crystal  space group  system  functional  result  experimental value
palladium diphosphide (31-1)  #15  -  r2SCAN meta-GGA  specific surface energy 1.27 J m⁻²  -
AlNi2Tb2 (010)  #65  no spin  r2SCAN meta-GGA  specific surface energy 1.41 J m⁻²  -
MoIn8Mg7F40  #2  -  r2SCAN meta-GGA  volume 13.4 A^3/atom  -
Nb3WSe8  P63/mmc  -  r²SCAN+rVV10  calculated energy band gap 0.00 eV  -
In2TeSe2  #9  -  r2SCAN meta-GGA  volume 32.2 A^3/atom  -
Co(SCN)2  C2/m  -  r²SCAN+rVV10  formation energy per atom 0.13 eV/atom  formation enthalpy = 101 kJ/mol (298 K)
Y4O (112)  #15  -  r²SCAN+rVV10  specific surface energy 0.98 J m⁻²  -
Zn17Gd2 (02-21)  #166  -  r2SCAN meta-GGA  specific surface energy 1.33 J m⁻²  -
Ru3Mo (0001)  #194  -  RPBE  RPBE ΔE_ads(*H) -0.558 eV; ΔE_CO* (RPBE) -1.69 eV; E_ads(H) − E_ads(CO) (RPBE) 1.13 eV  -
BaAu2  P6/mmm  -  r2SCAN meta-GGA  bulk modulus 51 GPa  -
Al4Ag5  #63  -  r2SCAN meta-GGA  ρ 7.29 g/cm3; decomposition energy (negative if stable) 28 meV atom⁻¹; cohesive energy per atom 3.21 eV/atom; N(E_F) 0.22 per eV per atom  -
BaRb4I6  #167  -  HSE06 hybrid DFT  calculated minimum direct band gap 4.76 eV  -